Calculated properties

## amorphous Si3N4, reaction Si-N + HF → Si-F + H-N of one molecule with one Si-N bond, at one 1.78 Å bond picked for a low transition state, with the attacked Si bonded to 4 N, and the leaving N to 3 Si at angles of 116° and 125° to the bond
rev-vdW-DF2 on r²SCAN+rVV10 geometries results
remark: barely checked against measurements; a learned potential made the glass; probably about 0.2 eV too low, to judge by coupled cluster on molecules; next to no barrier is left with zero-point energy; the attacked bond doesn't fully break
energy barrier relative to the most stable pre-reaction complex at the bond: 0.05 eV

## CaCo2Si2 (calcium cobalt silicide) in I4/mmm, tetragonal, r2SCAN structure
LAK + Boltzmann transport with a constant relaxation time results
remark: the same calculation in r2SCAN missed its lab check on Hall coefficients for a constant mean free path
low-field ordinary Hall constant at 295 K for a field applied along the a direction (positive if hole-like): 2.87 ×10⁻¹⁰ m³/C
ordinary Hall resistivity per unit field ρ_H/B at 295 K for weak B along c (negative for electron-like conduction): -0.698 ×10⁻¹⁰ m³/C
direction-averaged initial slope dρ_H/dB of the ordinary Hall resistivity at 295 K (negative if electron-like): 1.68 ×10⁻¹⁰ m³/C

## reaction Ru(C6H6)(chd)* → Ru(cyclo[CCHCHCHCHCH])(chd)* + H* on Ru/Si-terminated CsCl-type RuSi(110), chd: 1,3-cyclohexadiene
r²SCAN+rVV10//rev-vdW-DF2 results
remark: the same calculation in rev-vdW-DF2 missed its lab check; the barrier may be too low, as DFT didn't follow the whole path
reaction barrier measured from the adsorbed reactant: 0.49 eV
energy of the activated complex relative to the reactant in the gas phase: -0.51 eV

## 180° domain wall on the (010) plane of Pca2_1 ZrO2, with the tetragonal pattern reversed and the polar layers in register, which is locally Pbca, strained across the polar axis by 0% along a and -1.5% along b
HSE06 on r²SCAN+rVV10 geometries results
remark: not checked against measurements
wall energy: -17.5 mJ/m²
DW motion barrier for a uniform one-step displacement of the whole wall, O confined to its cation tetrahedron: 453.5 mJ/m²

## the third transition state in the aqueous oxidation of the Ge-Te bond of GeH2(OH)-TeGeH3 (a cluster model of GeTe) by H2O2, 3 further explicit waters, etchant at 1 mol/L, multistep oxidation; at this point: Te-O forms and 2 H transfers
B3LYP-D4/C-PCM results
interatomic distance r(Ge-Te) for the bond to the departing group: 2.676 Å
imaginary frequency magnitude: 183 1/cm

## gaseous SbCl2(OMe), name: dichloro(methoxo)antimony
ωB97M-V without VV10//ωB97X-D3(BJ) results
electric dipole moment: 1.54 D

## bcc Mo(110) / MnP-type PdSi(010) junction, listed from the bottom up, matched at 15:3 surface cells, strained by up to 2.6%, each crystal's close-packed rows turned from the last one's by 2°
PBEsol + Landauer transport results
remark: the same calculation in r2SCAN missed its lab check on sharp joins of pure metals; an idealized interface; may not be converged
RA product: 2.43 fΩ m²
mean electron reflection probability for incidence from the lower Mo: 78.6 %
mean interface reflection probability for electrons from the upper PdSi: 48.4 %
area-normalised Landauer conductance, G/A: 0.2611 ×10¹⁵ S/m²

## Al3Sc intermetallic in Pm-3m, cubic, Ru-for-Al substitution, rich limits set by the pure elements or spontaneous vacancies, ignoring other compounds
optB86b-vdW on r²SCAN geometries results
remark: not checked against measurements
heat of solution of bulk ruthenium at the Al-rich limit: -0.39 eV
heat of solution of bulk ruthenium at the Sc-rich limit: -1.03 eV

## anion dissociation (BHFCl⁻ → BHCl⁻ + F, gas phase)
ωB97M-V//ωB97X-D3(BJ) results
remark: not checked against measurements; the ion is at best metastable
reaction energy for dissociation at 0 K: 6.21 eV

## hydrogenated amorphous silicon carbide (a-SiC:H, 42 at.% H, Si40C44H60 cell), reaction Si-H + H2 → Si-H + H2 of one molecule with one Si-H bond, mean over 3 typical bonds
rev-vdW-DF2 on r²SCAN+rVV10 geometries results
remark: the same calculation in r2SCAN+rVV10 missed its lab check on reaction energies; the glass is a bond-switching model; an exchange, so it measures only a rearrangement of the glass
E(reacted glass) + E(gas-phase by-product) − E(pristine glass) − E(gas-phase reactant): 0.00 eV

## Hf(NH2)Cl on the mixed hafnium/nitrogen-terminated HfN (100) surface
rev-vdW-DF2 results
remark: the program warned about an electronic state
shortest Hf-N distance (adsorbate Hf, surface N): 2.07 Å
nearest-neighbor distance from adsorbate Hf to surface Hf: 3.10 Å
shortest Cl-Hf distance (adsorbate Cl, surface Hf): 2.70 Å
shortest N-Hf distance (adsorbate N, surface Hf): 2.33 Å
intramolecular Hf–Cl bond length of the adsorbed species: 2.48 Å
intramolecular Hf–N bond length of the adsorbed species: 2.15 Å

## RuAl intermetallic in Pm-3m, cubic, Al randomly substituted for Ru, 11.8 per 100 lattice sites, or 24% of the Ru sites, atoms at rest, averaged over directions
LDA + Kubo-Greenwood on PBEsol geometries results
remark: not checked against measurements
residual resistivity ρ_0: 123 uOhm cm
ratio of residual resistivity ρ_0 to defect content: 10 μΩ cm per % of sites

## homogeneous gas reaction in which RuCl4 and BH3 swap ligands to yield RuHCl3 and BH2Cl
ωB97M-V//ωB97X-D3(BJ) results
remark: not checked against measurements; a ground state's spin is unsure
relative enthalpy ΔH of the singlet TS in step 2 of 2 at 298 K (separated reactants as zero): -94.6 kJ mol⁻¹

## Lu-doped rocksalt GaN with 33.3% of the cation sites substituted, stress-free, one quasi-random Ga32Lu16N48 cell
HSE06 on r²SCAN+rVV10 geometries results
remark: the same calculation in r2SCAN+rVV10 missed its lab check
relative energy with respect to the wurtzite phase: 468.6 meV per formula unit

## low-density amorphous structure of InGaZnO4 at 4.75 grams per cubic centimetre, In atom (bonded to 5 O and 1 H; to 6 O without the defect; 2.20 Å from the defect) at interstitial H (charge -1; as H on metal; nearest metals Zn at 1.7 Å, In at 2.2 Å, In at 2.2 Å, Ga at 2.9 Å and In at 3.3 Å)
LAK on r²SCAN geometries results
remark: such values missed their lab check, which had only other elements; a learned potential made the glass; usually not the lowest form at this charge; includes a lasting rearrangement of the glass
nuclear quadrupole interaction constant C_Q(¹¹⁵In): -227 MHz

## isolated neutral Nb–I diatomic system, lowest electronic state found, classical scattering by the repulsive part of the potential, by centre-of-mass energy
scalar-relativistic ωB97M-V results
remark: not checked against measurements
transport cross-section σ_tr at E = 100 eV: 5.73 Å²
transport cross-section σ_tr at E = 300 eV: 3.56 Å²
transport cross-section σ_tr at E = 1000 eV: 1.92 Å²
transport cross-section σ_tr at E = 3000 eV: 1.04 Å²

## α-quartz SiO2 in P3221, trigonal, O vacancy defect next to a Si vacancy defect, charge -1, spin 1/2, about C1 symmetry, nucleus: Si with 4 O at 1.60 to 1.65 Å, 3.74 Å from the atom with the most spin
HSE06 results
remark: the isotropic part lacks core polarization
Fermi-contact hyperfine coupling a for silicon-29: 9.78 MHz
A_dip(²⁹Si) (A∥ = A_iso + 2A_dip): -3.28 MHz

## gas-phase dissociative electron attachment e⁻ + ZrCl(OMe)2 → Zr(OMe)2 + Cl⁻
ωB97M-V//ωB97X-D3(BJ) results
remark: not checked against measurements; a ground state's spin is unsure; spin-contaminated
thermochemical reaction threshold ΔE(0 K): 1.85 eV

## amorphous oxide with a metal composition of In:Ga:Zn = 1:2:1, O atom (neighbours Ga at 1.92 Å (which has 4 O), Ga at 1.94 Å (4 O), In at 2.34 Å (5 O), In at 2.39 Å (6 O); 3.1 Å from the defect) at an O vacancy (charge +1; the missing O was bonded to 1 In, 1 Ga and 1 Zn; nearest metals Ga at 2.0 Å, Zn at 2.0 Å, In at 2.9 Å, Ga at 3.1 Å and Ga at 3.2 Å)
HSE06 on r²SCAN geometries results
remark: a learned potential made the glass; this form is never the stable one in HSE06
spin-up minus spin-down s-electron count in the atomic PAW sphere: 0.003 electrons
atomic p spin population (PAW sphere): 0.043 electrons

## YAG (Y3Al5O12), interstitial Ru
DD-RSH-CAM results
remark: a lower state may be missing; a further charge may be stable; this method missed its lab check
lowest stable charge state q: 0.00 e

## intact O2 molecule in the interstitial space of amorphous In–Ga–Zn oxide (In/Ga/Zn = 2/1/1), at a site beside a void where it rests at charge 0 as a triplet O2 molecule, with O bonded to no metal, and O bonded to Zn at 2.49 Å
r²SCAN results
remark: a learned potential made the glass; not checked against measurements, and a related check on crystals missed; one site in one model; in a larger cell the conduction band may take its electrons
E_c − ε(0/−): 0.19 eV

## anatase cell of 8 TiO2 units with 1 of its titanium atoms replaced by silicon, (101) film at -2% biaxial strain, space group Cm, the ideal anatase cell's axes
r²SCAN+rVV10 results
remark: this method missed its lab check; r2SCAN+rVV10 missed a lab check of how strain shifts anatase's soft mode
soft TO mode frequency for E ∥ a: 171 1/cm
soft-mode wavenumber along b: 292 1/cm
ω_soft (E ∥ c): 376 1/cm
fraction of the a-axis ionic permittivity due to the soft mode: 0.13
relative contribution of the soft mode to the lattice dielectric constant along b: 0.26
fraction of the c-axis ionic permittivity due to the soft mode: 0.23

## Mo3Te4 in R-3, r2SCAN structure
HSE06 + Boltzmann transport with a constant mean free path results
remark: not checked against measurements; its Fermi surface is small, so slight doping could change this greatly; this method found a gap on its coarse mesh, which may be false
Δρ_⊥/ρ_0 (orbital, averaged over three axes, Bλ = 100 T·nm): 8.9 %
Δρ_⊥/ρ_0 (orbital, averaged over three axes, Bλ = 1000 T·nm): 180 %
longitudinal orbital MR ratio [ρ(B) − ρ(0)]/ρ(0) at Bℓ = 100 T nm, three-axis mean: 4.9 %
longitudinal orbital MR ratio [ρ(B) − ρ(0)]/ρ(0) at Bℓ = 1000 T nm, three-axis mean: 73 %

## amorphous In-Ga-Zn oxide (In:Ga:Zn = 4:1:1), O atom (bonded to 3 In and 1 Ga at 2.06 to 2.38 Å), defect-free, quenched sample 1
HSE06 on r²SCAN geometries results
remark: such values missed their lab check; a learned potential made the glass
¹⁷O QCC (C_Q): 2.02 MHz

## polar orthorhombic (Pca2_1) Hf0.5Zr0.5O2, Si on 6.25% of cation sites, uncompensated O vacancies on 3.12% of O sites, stress-free, one quasi-random Hf15Zr15Si2O62 cell, uniform polarization reversal through the tetragonal structure
HSE06 on r²SCAN+rVV10 geometries results
remark: the polar phase is strongly distorted
calculated band-gap energy (at the transition state): 2.0 eV

## BN in F-43m, cubic, N vacancy defect, charge +3, atom: N with 4 B at 1.46 to 1.64 Å, 2.5 Å from the defect
r²SCAN ΔSCF results
remark: such values missed their lab check
N 1s core-level shift (CLS) referenced to the ideal bulk crystal: 2.16 eV
N 1s initial-state CLS vs. defect-free bulk: 2.23 eV
final-state term of the N 1s CLS (referenced to the defect-free bulk): -0.07 eV

## tetragonal (P42/nmc) ZrO2 with Sm on 6.25% of the cation sites and compensating vacancies on 1.56% of the O sites, stress-free, one quasi-random Zr30Sm2O63 cell
r²SCAN+rVV10 results
remark: not checked against measurements
shortest cell edge in the pseudocubic setting: 5.105 Å
intermediate pseudo-cubic cell parameter: 5.115 Å
largest of the three pseudocubic cell lengths: 5.191 Å

## amorphous indium-gallium oxide (1:2 In:Ga), Ga atom (bonded to 4 O; 3.63 Å from the defect) at an O vacancy (charge +2; the missing O was bonded to 2 In and 2 Ga; nearest metals In at 2.1 Å, Ga at 2.4 Å, Ga at 2.5 Å, In at 2.5 Å and Ga at 3.6 Å)
r²SCAN results
remark: not checked against measurements; a learned potential made the glass; without the cell's charged background, about 0.2 eV higher per unit of positive charge; with the core hole its sign may differ
initial-state Ga 1s core-level binding energy shift relative to the Ga average in the defect-free film: -0.36 eV
Ga 1s BE shift (initial state only, same atom, defective minus pristine): 0.07 eV

## the gas-phase ion-pair formation e⁻ + Ru(CO)3(PF3) → Ru(CO)2(PF3)⁻ + CO⁺ + e⁻
r²SCAN-D4//ωB97X-D3(BJ) results
remark: not checked against measurements
thermochemical reaction threshold ΔE(0 K): 13.58 eV

## amorphous oxide with a metal composition of In:Ga:Zn = 3:1:2, In atom (bonded to 5 O; to 6 O without the defect; 2.54 Å from the defect) at an O vacancy holding one H (charge +1; as H on metal; the missing O was bonded to 4 In; nearest metals In at 2.1 Å, In at 2.3 Å, In at 2.3 Å, In at 2.5 Å and Ga at 3.5 Å)
r²SCAN results
remark: not checked against measurements; a learned potential made the glass; without the cell's charged background, about 0.2 eV higher per unit of positive charge; with the core hole its sign may differ
initial-state In 1s core-level binding energy shift relative to the In average in the defect-free film: 0.38 eV
In 1s BE shift (initial state only, same atom, defective minus pristine): 0.37 eV

## dissociation of adsorbed CH3N(CH3)CH2CN(CH2)CH3 into adsorbed CH3N(CH3)CH2CN(CH)CH3 and H on the Al/Co-terminated CoAl(110) surface
rev-vdW-DF2 results
remark: this method missed its lab check
reaction barrier measured from the adsorbed reactant: 0.36 eV

## Y substituting for Zr paired with an O vacancy at the 180° domain wall on (010) in polar orthorhombic (Pca2₁) ZrO2, with the tetragonal pattern kept and the polar layers in register, charge +1, defect at (0, 0, 0) and (0.25, -0.25, 0.25) of the non-polar parent's cell, 3-fold O site, one defect per 54 Å² of wall
r²SCAN+rVV10 results
remark: not checked against measurements; the defect's form is only metastable; uncorrected for its images' field, which can attract the wall
absolute energy difference between the two domains: 0.049 eV